Q: What does TM give for GaZnCu2Te4 in I-4?
A: The density of electronic states g(E) within roughly 0.2 eV on either side of the Fermi level is 0.451 states/eV per atom.

Task: estimate the r²SCAN result for chromium gallium carbide MAX phase (+2% uniaxial strain along [0001]).
Answer: density of electronic states g(E) within roughly 0.2 eV on either side of the Fermi level 0.722 states/eV per atom, E(ε) − E(0) 3.771 meV per atom and uniaxial stress (tension positive) 5.612 GPa

Task: estimate the vdW-DF2 result for Al3NiRu2 in P4/mmm.
Answer: density of electronic states g(E) within roughly 0.2 eV on either side of the Fermi level 0.539 states/eV per atom

Task: estimate the HSE06 result for GeSe in P63/mmc (+1.2% biaxial strain in the (10-10) plane).
Answer: density of electronic states g(E) within roughly 0.2 eV on either side of the Fermi level 0.048 states/eV per atom, E(ε) − E(0) 2.173 meV per atom and avg. in-plane stress (+ = tension) 1.275 GPa

Task: estimate the r2SCAN-L result for Al2PtPdSc4 in Pmm2.
Answer: density of electronic states g(E) within roughly 0.2 eV on either side of the Fermi level 0.801 states/eV per atom

Q: What does MS1 give for CoPt2W in Cmcm?
A: The density of electronic states g(E) within roughly 0.2 eV on either side of the Fermi level is 0.791 states/eV per atom, the electron spin polarization in an energy window around E_F is 8.34 % and the largest local spin magnetic moment μ_spin is 1.459 Bohr magnetons.

Task: estimate the LDA result for Ni2PtRu7 in P3m1.
Answer: density of electronic states g(E) within roughly 0.2 eV on either side of the Fermi level 1.079 states/eV per atom

Task: estimate the BEEF-vdW result for AgCa2Ge2 in C2/m (on the lattice of Ca2CuGe2).
Answer: density of electronic states g(E) within roughly 0.2 eV on either side of the Fermi level 0.313 states/eV per atom